| Compound | Space group | System | Method | Remark | ΔEf [eV] |
|---|---|---|---|---|---|
| SnPt2S3Se3 | - | neutral vacant Se site (Vac_Se) (site 3 of 3) in a sheet, pure-element reservoirs, 27-atom supercell | PBEsol | - | 1.98 |
| corundum-type Ga2O3 | - | neutral vacant Ga site (Vac_Ga), O-rich case, periodic cell with 40 atoms | LDA | doubtful: it includes the strain energy of another functional's geometry | 5.00 |
| ilmenite-type LiTaO3 | - | neutral Li self-interstitial (Li_i), pure-element reservoirs, 40-atom supercell | PBE | - | 0.07 |
| Ge | - | neutral Cu interstitial (Cu_i), pure-element reservoirs, 32-atom supercell | PBEsol | doubtful | 1.68 |
| GaAlN2 | P3m1 | neutral vacant Al site (Vac_Al) (site 2 of 3), pure-element reservoirs, 48-atom supercell | PBE | doubtful | 8.82 |
| C15 ScCo2 | - | neutral vacant Co site (Vac_Co), Co-rich case, periodic cell with 24 atoms | PBE | - | 1.95 |
| MgHgSeTe | R3m | neutral H interstitial, 28-atom cell, from the pure elements | r2SCAN | doubtful | 1.56 |
| LiNbO2 | P63/mmc | neutral Li-on-Nb antisite defect (Li_Nb), pure-element reservoirs, 32-atom supercell | MACE-MPA-0 (machine-learned potential) | - | 0.25 |
| TaTi3Se8 | P-3m1 | neutral vacant Se site (Vac_Se) (site 2 of 4), pure-element reservoirs, 36-atom supercell | PBE+D3(BJ) | - | 2.42 |
| SrHBr | P4/nmm | neutral vacant Br site (Vac_Br), pure-element reservoirs, 24-atom supercell | r2SCAN | - | 4.38 |
| WMoSe4 | P-6m2 | neutral vacant Se site (Vac_Se) (next to 3 W), biaxially strained by -1.6% in the (0001) plane, supercell of 24 atoms, pure-element chemical potentials | PBE+D3(BJ) | - | 2.92 |
| Al3SbP2 | Cc | neutral P vacancy (site 2 of 2), 36-atom cell, from the pure elements | PET-OMat-S (machine-learned potential) | - | 3.73 |